Relaxed structures from a DFT study of an O vacancy near the interface of amorphous La2O3 on amorphous HfO2

They can include metastable forms and reference structures, such as a clean host or a free molecule. Learned potentials proposed many of the starting structures, and made any amorphous part.

A periodic cell (Hf40La36O133, charge +1, net moment 1 μB), relaxed in r2SCAN:
209
Lattice="11 0 0 0 11 0 0 0 24.8596" pbc="T T T"
La 1.998 9.162 0.093
O 4.452 6.171 0.273
O 8.307 2.189 0.42
La 1.308 4.692 0.372
Hf 9.707 7.107 0.371
O 0.625 7.347 0.884
O 0.754 10.824 0.898
La 7.64 10.555 0.964
La 4.367 1.961 1.116
O 0.357 3.032 1.52
La 7.582 4.393 1.513
O 8.911 8.516 1.47
O 5.93 8.592 1.581
O 9.514 5.637 1.756
O 2.921 8.547 2.062
O 6.013 0.622 2.278
O 3.655 3.843 2.334
La 4.035 6.049 2.853
La 0.751 0.798 2.995
O 3.245 0.859 3.13
O 6.365 5.738 3.06
La 4.567 9.805 3.235
La 0.787 7.983 3.331
O 9.466 0.151 3.389
La 7.705 7.722 3.44
O 8.147 3.495 3.572
La 10.596 4.298 3.699
O 1.57 5.89 3.78
La 7.554 1.251 4.033
La 3.427 2.807 4.527
O 9.74 7.848 4.493
O 6.616 9.44 4.517
O 1.102 10.031 4.502
O 0.948 2.59 4.557
O 4.264 4.952 5.036
O 3.887 8.188 4.971
O 5.734 2.261 5.273
La 6.583 4.521 5.321
La 9.867 10.084 5.697
O 7.32 6.681 5.826
O 9.996 4.385 5.888
O 8.485 0.933 6.22
La 2.664 10.524 6.248
La 2.595 6.425 6.312
O 0.665 7.666 6.547
La 5.663 8.244 6.549
La 9.592 6.572 6.656
O 2.795 1.954 6.758
La 0.429 2.652 6.922
O 5.088 10.486 7.125
O 0.56 10.919 7.204
La 6.561 1.248 7.434
O 1.65 4.58 7.643
O 9.129 8.835 7.661
O 6.44 3.604 7.846
O 3.075 8.767 7.83
O 4.331 5.884 7.862
La 3.906 3.532 8.212
La 0.665 8.895 8.531
O 9.529 5.961 8.997
O 5.902 8.1 9.118
O 0.304 2.495 9.361
La 4.388 10.026 9.402
O 4.514 1.435 9.498
La 7.596 4.783 9.537
O 7.33 0.149 9.564
La 8.047 8.884 9.687
La 0.624 5.033 9.881
La 4.013 6.657 9.96
O 1.731 7.128 9.974
O 2.097 10.385 10.001
La 9.641 0.933 10.193
O 2.854 4.036 10.312
O 10.236 9.589 10.421
O 8.485 2.988 10.511
La 2.079 1.527 10.603
O 5.779 4.151 11.116
La 6.198 1.801 11.264
O 3.927 8.613 11.557
La 1.327 8.863 11.75
O 8.034 5.593 11.943
O 0.039 1.429 12.161
O 8.367 0.996 12.276
O 3.767 1.62 12.315
O 4.386 5.914 12.345
O 10.823 7.088 12.326
O 7.513 9.3 12.256
O 0.944 4.654 12.378
La 3.15 3.9 12.717
La 9.461 3.28 12.823
Hf 6.31 5.086 12.846
La 8.71 7.521 13.092
O 1.934 10.66 13.244
O 7.101 3.203 13.341
Hf 4.246 7.719 13.312
O 5.919 0.68 13.57
O 2.253 7.486 13.564
Hf 7.813 10.708 13.579
O 6.251 7.117 13.652
Hf 0.78 6.152 13.784
Hf 3.744 0.381 13.963
Hf 0.295 0.611 14.029
O 9.766 9.958 14.088
O 4.389 9.463 14.419
O 1.51 2.171 14.534
O 5.222 4.358 14.499
O 9.777 1.831 14.665
O 10.587 4.592 14.681
O 2.382 4.987 14.835
O 7.934 5.822 14.936
Hf 6.245 2.333 14.968
O 10.359 7.296 15.011
O 4.188 1.97 15.063
O 7.647 8.931 15.4
O 4.453 7.058 15.457
O 7.547 0.709 15.576
Hf 6.54 7.099 15.726
Hf 1.103 3.591 15.822
O 2.742 10.862 15.936
Hf 9.749 8.997 16.046
O 7.988 3.211 16.118
Hf 4.076 4.863 16.096
O 10.989 10.954 16.129
Hf 9.511 5.553 16.181
Hf 3.941 9.098 16.406
O 5.153 0.053 16.524
Hf 9.287 1.487 16.624
O 2.852 3.416 16.835
O 5.414 3.005 16.888
O 0.484 5.674 16.856
Hf 6.829 10.226 17.024
O 8.81 7.27 17.096
Hf 3.748 1.524 17.169
O 10.7 2.947 17.154
O 5.95 5.566 17.184
O 2.219 8.362 17.183
O 5.755 8.43 17.214
O 8.806 10.475 17.415
Hf 1.44 10.353 17.547
O 3.378 6.028 17.621
Hf 7.063 3.78 17.785
O 10.842 9 17.775
O 1.817 1.381 18.013
O 8.768 4.921 18.027
Hf 1.473 6.592 18.285
O 3.477 10.286 18.273
O 9.861 1.176 18.986
O 1.441 4.502 19.013
Hf 4.85 6.256 18.97
O 6.301 10.316 18.997
O 4.583 1.658 19.144
Hf 0.579 2.668 19.143
Hf 8.935 6.557 19.197
O 8.497 8.535 19.261
Hf 9.812 10.083 19.304
O 6.879 6.5 19.625
O 10.911 6.941 19.638
O 0.837 10.511 19.581
O 7.109 3.072 19.656
O 4.564 4.516 19.794
Hf 4.486 10.758 19.932
O 2.797 6.605 20.061
O 4.807 7.956 20.076
Hf 6.705 8.615 20.182
O 10.011 3.296 20.396
Hf 8.533 1.846 20.567
O 1.754 2.6 20.819
Hf 5.298 2.784 20.772
Hf 2.474 4.662 20.816
O 8.56 10.786 20.874
O 3.139 9.638 21.096
O 10.37 9.087 21.224
O 9.111 5.869 21.296
Hf 1.221 9.964 21.449
O 5.761 9.95 21.418
O 0.705 5.216 21.515
O 4.174 1.044 21.648
O 6.747 1.701 21.73
Hf 3.645 7.66 21.846
O 7.611 7.944 21.819
Hf 10.867 7.032 21.941
O 3.784 3.491 21.996
O 6.184 4.253 22.241
Hf 10.187 4.07 22.342
O 1.579 8.124 22.416
O 9.149 2.196 22.497
Hf 7.405 5.947 22.513
O 3.039 5.843 22.563
Hf 8.62 9.547 22.595
O 1.113 0.432 22.692
O 5.424 6.697 22.68
Hf 2.517 2.013 22.803
Hf 5.052 10.729 23.145
O 0.707 3.122 23.385
O 9.779 8.09 23.401
O 8.439 4.405 23.451
Hf 7.278 2.584 23.575
Hf 4.558 4.787 23.578
O 4.149 8.837 23.635
O 10.67 5.746 23.678
O 6.748 9.445 23.844
O 9.114 10.744 24.012
O 3.399 0.589 24.117
O 6.088 0.991 24.256
O 3.131 3.396 24.341
O 7.458 6.64 24.462
La 10.522 1.442 24.616
Hf 5.721 7.755 24.657
O 5.888 3.657 24.756

A periodic cell (Hf40La36O133, charge -2), relaxed in r2SCAN:
209
Lattice="11 0 0 0 11 0 0 0 24.8596" pbc="T T T"
La 2.001 9.229 -0.002
La 1.279 4.693 0.333
O 4.429 6.195 0.264
Hf 9.72 7.117 0.339
O 8.289 2.201 0.481
O 0.634 7.386 0.834
La 7.617 10.541 0.944
O 0.74 10.808 0.948
La 4.396 1.98 1.121
O 0.349 3.031 1.542
La 7.606 4.42 1.478
O 8.935 8.519 1.471
O 5.935 8.606 1.539
O 9.544 5.654 1.748
O 2.922 8.584 2.029
O 6.024 0.613 2.329
O 3.668 3.855 2.36
La 4.03 6.053 2.816
La 0.781 0.828 3
O 6.369 5.751 3.051
O 3.261 0.862 3.164
La 0.783 8.028 3.243
La 4.569 9.803 3.214
O 9.504 0.172 3.419
La 7.719 7.724 3.414
O 8.171 3.541 3.569
La 10.627 4.324 3.689
O 1.572 5.937 3.735
La 7.596 1.291 4.004
La 3.466 2.811 4.545
O 9.752 7.862 4.472
O 6.627 9.413 4.514
O 1.109 10.033 4.485
O 0.993 2.627 4.559
O 4.276 4.988 5.024
O 3.881 8.244 5.003
O 5.775 2.296 5.258
La 6.59 4.547 5.307
La 9.876 10.085 5.696
O 7.337 6.685 5.819
O 10.037 4.398 5.888
O 8.479 0.934 6.198
La 2.663 10.475 6.237
La 2.613 6.435 6.321
O 0.68 7.688 6.543
La 9.617 6.59 6.636
La 5.696 8.261 6.553
O 2.846 1.942 6.742
La 0.499 2.654 6.921
O 5.071 10.485 7.122
O 0.571 10.893 7.189
La 6.559 1.256 7.417
O 1.698 4.566 7.63
O 9.098 8.851 7.663
O 3.065 8.726 7.849
O 6.476 3.575 7.909
O 4.342 5.872 7.872
La 3.895 3.524 8.281
La 0.644 8.864 8.56
O 9.629 6.043 8.948
O 5.911 8.162 9.092
O 0.497 2.415 9.325
La 4.353 9.998 9.396
O 7.416 0.277 9.523
O 4.478 1.403 9.539
La 7.71 4.846 9.56
La 8.042 8.961 9.73
La 0.558 4.964 9.963
La 3.973 6.64 9.975
O 1.693 7.109 10.014
O 2.081 10.342 10.018
La 9.707 1.027 10.192
O 2.884 4.103 10.368
O 10.232 9.633 10.41
O 9.107 3.396 10.555
La 2.119 1.458 10.735
O 5.896 4.128 11.092
La 6.14 1.812 11.307
O 3.912 8.589 11.545
O 7.796 6.03 11.682
La 1.293 8.854 11.793
O 8.361 1.195 12.131
O 0.095 1.376 12.186
O 4.425 5.907 12.328
O 10.792 7.058 12.348
O 7.601 9.556 12.297
O 3.852 1.694 12.354
O 0.918 4.628 12.434
La 3.139 3.945 12.8
Hf 6.375 5.179 12.811
La 9.629 3.238 12.923
La 8.686 7.701 13.101
O 2.049 10.757 13.158
O 7.184 3.328 13.321
Hf 4.24 7.71 13.319
O 6.007 0.788 13.569
O 2.231 7.475 13.565
Hf 8.056 10.976 13.622
O 6.234 7.199 13.674
Hf 0.725 6.166 13.86
Hf 3.87 0.388 13.991
O 9.857 9.88 13.981
Hf 0.412 0.568 14.134
O 4.428 9.455 14.373
O 9.602 1.498 14.546
O 5.216 4.405 14.468
O 1.322 2.269 14.665
O 10.605 4.553 14.753
O 7.941 5.833 14.771
Hf 6.268 2.47 14.944
O 2.363 5.04 14.899
O 4.19 2.03 15.045
O 10.363 7.294 15.017
O 4.427 7.079 15.448
O 7.705 8.966 15.413
O 7.469 0.804 15.616
Hf 6.598 7.115 15.742
O 2.737 10.881 15.838
O 8.092 3.405 16.013
Hf 1.139 3.683 16.048
Hf 9.773 8.96 16.045
O 0.066 10.713 16.034
Hf 4.124 4.945 16.105
Hf 9.323 5.295 16.186
O 5.121 0.028 16.422
Hf 3.954 9.097 16.362
Hf 9.16 1.541 16.743
O 5.509 2.972 16.887
O 2.97 3.444 16.861
O 0.364 5.642 16.92
O 8.64 7.079 17.031
Hf 6.824 10.271 17.015
Hf 3.752 1.51 17.145
O 5.916 5.64 17.131
O 2.222 8.328 17.131
O 5.765 8.47 17.149
O 10.628 2.948 17.159
O 8.82 10.481 17.361
Hf 1.424 10.279 17.517
O 3.344 6.017 17.665
O 10.828 8.864 17.791
O 1.783 1.389 17.907
Hf 7.166 3.468 17.931
O 8.717 4.797 18.142
O 3.472 10.299 18.175
Hf 1.421 6.629 18.267
O 9.751 1.193 18.852
O 1.408 4.366 19.005
Hf 4.913 6.18 18.951
O 6.188 10.303 18.958
O 4.536 1.64 19.148
Hf 0.528 2.518 19.216
Hf 8.895 6.53 19.155
O 8.457 8.504 19.162
Hf 9.813 10.088 19.345
O 0.915 10.437 19.469
O 10.878 6.852 19.647
O 6.879 6.489 19.685
O 7.126 2.876 19.818
O 4.541 4.479 19.835
Hf 4.372 10.709 19.916
O 4.787 7.913 19.996
O 2.688 6.592 20.072
Hf 6.71 8.653 20.164
O 10.007 3.18 20.479
Hf 8.624 1.606 20.702
Hf 5.285 2.708 20.807
Hf 2.45 4.62 20.776
O 8.209 10.539 20.781
O 1.76 2.508 20.854
O 2.971 9.615 20.976
O 10.293 8.964 21.163
O 9.095 5.814 21.318
O 5.573 9.85 21.396
Hf 1.017 10.072 21.427
O 0.69 5.143 21.529
O 4.104 1.014 21.648
Hf 3.57 7.72 21.75
O 7.588 7.928 21.819
O 6.643 1.54 21.896
Hf 10.892 7 21.901
O 3.763 3.479 22.017
O 6.178 4.203 22.254
Hf 10.135 4.048 22.35
O 1.526 8.163 22.404
O 3.026 5.867 22.54
Hf 7.386 5.935 22.497
O 9.086 2.173 22.602
Hf 8.63 9.505 22.561
O 5.41 6.681 22.673
Hf 2.495 1.993 22.836
O 1.205 0.35 22.902
Hf 5.107 10.796 23.125
O 0.67 3.084 23.399
O 9.789 8.056 23.376
O 8.405 4.409 23.507
Hf 4.524 4.812 23.537
Hf 7.238 2.584 23.613
O 4.139 8.883 23.593
O 10.667 5.715 23.695
O 6.743 9.472 23.801
O 9.115 10.7 24.014
O 3.481 0.622 24.168
O 6.102 0.989 24.385
O 3.103 3.409 24.362
O 7.445 6.669 24.45
La 10.496 1.412 24.626
Hf 5.685 7.771 24.596
O 5.855 3.685 24.782

A periodic cell (Hf40La36O133, charge -1, net moment 1 μB), relaxed in r2SCAN:
209
Lattice="11 0 0 0 11 0 0 0 24.8596" pbc="T T T"
La 1.978 9.184 0.05
La 1.256 4.693 0.32
O 4.424 6.162 0.28
O 8.275 2.167 0.416
Hf 9.688 7.107 0.352
O 0.605 7.358 0.861
La 7.608 10.543 0.926
O 0.722 10.815 0.908
La 4.37 1.952 1.104
O 0.33 3.029 1.52
La 7.583 4.376 1.477
O 8.893 8.518 1.458
O 5.913 8.574 1.568
O 9.5 5.641 1.752
O 2.902 8.563 2.043
O 6.009 0.602 2.287
O 3.696 3.822 2.359
La 4.033 6.023 2.835
La 0.764 0.804 2.987
O 3.25 0.845 3.142
O 6.37 5.723 3.052
La 4.559 9.79 3.224
La 0.79 7.987 3.3
O 9.492 0.159 3.413
La 7.704 7.71 3.417
O 8.156 3.491 3.557
La 10.604 4.292 3.687
O 1.574 5.893 3.758
La 7.569 1.245 4.013
La 3.457 2.789 4.538
O 9.74 7.85 4.471
O 6.617 9.419 4.511
O 1.106 10.024 4.485
O 0.976 2.599 4.551
O 4.277 4.959 5.034
O 3.877 8.214 4.995
O 5.763 2.271 5.264
La 6.596 4.519 5.305
La 9.872 10.077 5.697
O 7.327 6.67 5.816
O 10.013 4.381 5.881
O 8.475 0.919 6.201
La 2.656 10.471 6.242
La 2.608 6.414 6.323
O 0.678 7.681 6.522
La 9.61 6.576 6.632
La 5.687 8.245 6.555
O 2.832 1.934 6.744
La 0.488 2.637 6.919
O 5.07 10.474 7.124
O 0.566 10.884 7.192
La 6.559 1.244 7.425
O 1.679 4.561 7.636
O 9.097 8.838 7.661
O 3.063 8.721 7.85
O 6.47 3.566 7.913
O 4.335 5.864 7.878
La 3.9 3.517 8.268
La 0.646 8.851 8.554
O 9.62 6.034 8.948
O 5.911 8.15 9.096
O 0.488 2.41 9.33
La 4.357 9.997 9.396
O 7.414 0.26 9.534
O 4.485 1.402 9.541
La 7.7 4.838 9.561
La 8.047 8.946 9.717
La 0.567 4.962 9.938
La 3.977 6.643 9.975
O 1.697 7.108 10.012
O 2.082 10.349 10.015
La 9.707 1.009 10.194
O 2.888 4.093 10.361
O 10.235 9.623 10.407
O 9.07 3.364 10.549
La 2.125 1.466 10.723
O 5.885 4.127 11.112
La 6.149 1.809 11.307
O 3.918 8.602 11.554
O 7.82 5.999 11.707
La 1.302 8.87 11.786
O 8.367 1.185 12.147
O 0.096 1.365 12.198
O 4.425 5.918 12.338
O 10.796 7.087 12.348
O 7.617 9.556 12.317
O 3.863 1.68 12.358
O 0.929 4.647 12.421
La 3.154 3.947 12.778
Hf 6.373 5.179 12.822
La 9.621 3.24 12.903
La 8.682 7.695 13.097
O 2.048 10.747 13.192
O 7.192 3.328 13.334
Hf 4.242 7.724 13.324
O 6.025 0.787 13.594
O 2.233 7.493 13.571
Hf 8.052 10.973 13.637
O 6.237 7.21 13.676
Hf 0.734 6.177 13.832
Hf 3.872 0.393 13.996
O 9.878 9.882 14.035
Hf 0.414 0.577 14.14
O 4.434 9.465 14.395
O 5.221 4.399 14.473
O 9.606 1.519 14.557
O 1.345 2.28 14.635
O 10.603 4.568 14.731
O 7.92 5.837 14.794
Hf 6.283 2.466 14.95
O 2.382 5.049 14.88
O 10.331 7.269 15.022
O 4.201 2.025 15.059
O 7.691 8.991 15.421
O 4.446 7.088 15.463
O 7.494 0.804 15.655
Hf 6.587 7.133 15.75
O 2.741 10.893 15.872
O 8.111 3.362 16.037
Hf 1.144 3.708 15.987
Hf 9.758 8.965 16.046
Hf 4.128 4.934 16.107
O 0.023 10.838 16.11
Hf 9.361 5.386 16.161
Hf 3.969 9.108 16.386
O 5.134 0.038 16.459
Hf 9.231 1.505 16.73
O 5.505 2.995 16.887
O 2.947 3.443 16.858
O 0.382 5.665 16.898
O 8.651 7.146 17.037
Hf 6.842 10.285 17.04
O 5.918 5.629 17.149
O 2.238 8.346 17.133
Hf 3.765 1.519 17.157
O 10.684 2.928 17.153
O 5.776 8.475 17.193
O 8.837 10.474 17.409
Hf 1.443 10.295 17.529
O 3.337 6.032 17.647
O 10.852 8.844 17.754
Hf 7.174 3.548 17.881
O 1.825 1.374 17.986
O 8.749 4.848 18.089
O 3.499 10.288 18.22
Hf 1.417 6.643 18.269
Hf 4.871 6.213 18.948
O 9.93 1.129 18.964
O 1.419 4.456 18.994
O 6.241 10.321 18.994
O 4.577 1.653 19.148
Hf 0.571 2.605 19.162
Hf 8.896 6.535 19.17
O 8.47 8.513 19.208
Hf 9.884 10.024 19.334
O 0.981 10.318 19.507
O 6.863 6.492 19.65
O 10.869 6.894 19.654
O 7.094 3.124 19.815
O 4.509 4.511 19.824
Hf 4.424 10.733 19.933
O 4.78 7.93 20.03
O 2.707 6.615 20.08
Hf 6.691 8.619 20.147
O 9.996 3.233 20.399
Hf 8.517 1.768 20.511
O 1.741 2.556 20.83
Hf 5.257 2.76 20.796
Hf 2.439 4.653 20.796
O 8.449 10.706 20.824
O 3.086 9.627 21.106
O 10.303 8.999 21.207
O 9.073 5.823 21.3
O 5.689 9.903 21.406
O 0.666 5.171 21.517
Hf 1.118 9.979 21.456
O 4.117 1.03 21.655
O 6.679 1.62 21.756
Hf 3.59 7.667 21.799
O 7.566 7.926 21.808
Hf 10.848 7.008 21.926
O 3.742 3.486 22.011
Hf 10.126 4.041 22.317
O 6.147 4.22 22.264
O 1.537 8.118 22.421
O 9.089 2.171 22.484
Hf 7.369 5.93 22.499
O 3.002 5.84 22.569
Hf 8.587 9.521 22.556
O 5.388 6.676 22.677
O 1.112 0.412 22.776
Hf 2.482 1.994 22.815
Hf 5.032 10.725 23.129
O 0.659 3.104 23.38
O 9.741 8.064 23.389
Hf 7.241 2.562 23.547
O 8.396 4.383 23.464
Hf 4.518 4.782 23.569
O 4.126 8.835 23.634
O 10.63 5.719 23.686
O 6.72 9.436 23.827
O 9.095 10.717 23.982
O 3.398 0.58 24.142
O 6.064 0.971 24.28
O 3.09 3.386 24.357
O 7.43 6.631 24.453
La 10.486 1.423 24.601
Hf 5.685 7.743 24.633
O 5.853 3.642 24.763

A periodic cell (Hf40La36O133, charge -2), relaxed in r2SCAN:
209
Lattice="11 0 0 0 11 0 0 0 24.8596" pbc="T T T"
La 1.265 4.8 0.147
Hf 9.647 7.085 0.299
O 4.588 6.13 0.368
O 8.275 2.212 0.464
O 0.575 7.349 0.778
La 7.625 10.549 0.912
O 0.692 10.797 0.944
La 4.399 1.943 1.099
O 8.903 8.497 1.427
O 0.406 3.057 1.499
La 7.462 4.433 1.529
O 5.947 8.589 1.548
O 9.452 5.607 1.678
O 2.901 8.59 1.991
O 6.038 0.58 2.317
O 4.007 3.793 2.441
La 4.052 6.042 2.859
La 0.809 0.816 2.989
O 6.397 5.801 3.143
O 3.277 0.841 3.163
La 0.806 8.006 3.203
La 4.571 9.781 3.192
O 9.526 0.171 3.428
La 7.744 7.75 3.429
O 8.13 3.52 3.561
La 10.652 4.294 3.588
O 1.598 5.892 3.604
La 7.597 1.26 4.014
O 1.038 2.624 4.532
O 9.791 7.851 4.454
O 6.647 9.433 4.53
O 1.144 10.009 4.468
La 3.526 2.789 4.552
O 3.926 8.192 4.965
O 4.286 4.98 5.095
O 5.81 2.287 5.305
La 6.622 4.546 5.322
La 9.92 10.076 5.69
O 10.08 4.393 5.819
O 7.375 6.686 5.851
O 8.51 0.917 6.199
La 2.688 10.476 6.224
La 2.664 6.436 6.38
O 0.715 7.658 6.545
La 5.731 8.264 6.544
La 9.665 6.557 6.623
O 2.876 1.933 6.757
La 0.526 2.671 6.884
O 5.109 10.469 7.145
O 0.62 10.868 7.175
La 6.6 1.251 7.435
O 1.712 4.557 7.645
O 9.171 8.848 7.666
O 3.083 8.705 7.812
O 6.508 3.56 7.968
O 4.345 5.831 7.953
La 3.919 3.503 8.292
La 0.675 8.846 8.565
O 9.658 6.002 8.938
O 5.962 8.158 9.094
O 0.545 2.395 9.302
La 4.366 9.926 9.394
O 7.532 0.343 9.521
O 4.528 1.36 9.569
La 7.735 4.857 9.598
La 8.077 9.03 9.696
La 0.56 4.909 9.983
O 1.703 7.082 10.041
O 2.11 10.313 10.024
La 3.959 6.532 10.07
La 9.8 1.073 10.228
O 2.877 4.043 10.421
O 10.276 9.665 10.436
O 9.223 3.462 10.614
La 2.229 1.463 10.703
O 5.896 4.131 11.117
La 6.185 1.83 11.315
O 3.921 8.519 11.538
O 7.762 5.981 11.722
La 1.281 8.868 11.821
O 8.455 1.225 12.145
O 7.612 9.573 12.234
O 0.276 1.544 12.26
O 3.937 1.72 12.378
O 10.78 7.075 12.386
O 0.9 4.641 12.52
O 4.354 5.825 12.452
Hf 6.337 5.149 12.876
La 9.661 3.281 12.988
La 3.065 3.854 12.997
La 8.639 7.671 13.049
O 2.156 10.817 13.127
O 7.181 3.317 13.344
Hf 4.212 7.696 13.329
O 6.099 0.77 13.591
O 2.2 7.497 13.602
Hf 8.118 10.947 13.582
O 6.204 7.184 13.69
Hf 0.713 6.154 13.905
Hf 3.992 0.409 13.999
O 9.774 9.736 14.015
Hf 0.689 0.785 14.189
O 4.435 9.457 14.337
O 9.734 1.44 14.49
O 5.249 4.434 14.63
O 7.875 5.759 14.76
O 1.447 2.436 14.858
O 10.675 4.529 14.92
O 4.299 2.066 15.05
Hf 6.357 2.439 14.999
O 2.308 5.131 15.028
O 10.242 7.158 15.03
O 7.632 8.941 15.385
O 4.394 7.159 15.463
O 7.588 0.735 15.635
O 2.731 0.005 15.776
Hf 6.592 7.115 15.772
O 8.201 3.302 16.014
Hf 9.699 8.89 15.951
O 0.026 10.781 15.953
Hf 4.061 5.166 16.119
Hf 9.285 5.326 16.141
O 5.15 0.007 16.33
Hf 3.962 9.162 16.33
Hf 1.199 3.847 16.479
Hf 9.451 1.245 16.582
O 3.188 3.498 16.898
O 2.164 8.482 16.917
O 5.79 2.641 17.023
O 8.504 7.085 16.992
Hf 6.835 10.252 17.021
Hf 3.861 1.541 17.148
O 0.355 5.773 17.066
O 10.665 2.748 17.201
O 5.796 5.699 17.203
O 5.748 8.49 17.163
O 8.855 10.325 17.359
Hf 1.4 10.423 17.466
O 10.829 8.7 17.634
O 3.191 6.201 17.725
Hf 7.432 3.259 17.943
O 1.907 1.362 17.975
O 8.741 4.812 18.099
O 3.513 10.302 18.149
Hf 1.295 7.084 18.201
O 1.373 3.992 18.736
O 6.186 10.349 18.938
Hf 4.806 6.229 19.001
O 4.515 1.639 19.194
Hf 0.35 2.143 19.203
Hf 8.822 6.512 19.166
O 8.423 8.484 19.15
Hf 9.905 9.971 19.225
O 1.057 9.805 19.393
O 4.45 4.447 19.726
O 6.815 6.477 19.724
O 10.809 6.953 19.657
O 7.085 2.897 19.852
Hf 4.36 10.732 19.932
O 4.732 7.979 20.052
O 2.657 6.541 20.194
Hf 6.671 8.682 20.155
O 9.866 3.132 20.331
Hf 2.298 4.428 20.424
O 10.573 0.591 20.482
Hf 8.486 1.571 20.745
O 1.698 2.4 20.818
Hf 5.229 2.777 20.831
O 8.262 10.517 20.755
O 9.062 5.834 21.237
O 10.28 9.041 21.218
O 3.031 9.73 21.18
O 0.684 5.106 21.377
O 5.646 9.972 21.381
Hf 1.03 10.109 21.387
O 4.138 1.124 21.703
O 7.51 7.929 21.807
O 6.681 1.581 21.882
O 3.596 3.634 21.932
Hf 10.876 6.996 21.856
Hf 3.465 7.644 21.862
Hf 10.112 4.011 22.214
O 6.071 4.212 22.215
Hf 7.318 5.924 22.409
O 1.455 8.233 22.389
O 9.118 2.143 22.58
O 5.308 6.644 22.625
Hf 8.589 9.478 22.562
Hf 2.462 2.018 22.802
O 1.152 0.393 22.892
O 2.859 6.062 23.051
Hf 5.045 10.755 23.14
O 0.64 3.122 23.332
O 8.367 4.388 23.331
O 9.726 8.005 23.331
Hf 4.447 4.833 23.549
Hf 7.233 2.585 23.619
O 10.629 5.696 23.565
O 4.142 8.853 23.642
O 6.732 9.456 23.812
O 9.118 10.713 23.965
O 3.422 0.578 24.16
O 6.075 0.964 24.355
O 3.098 3.379 24.356
O 7.424 6.633 24.369
La 10.505 1.456 24.627
Hf 5.689 7.749 24.619
O 5.843 3.659 24.729
La 1.957 9.243 24.828
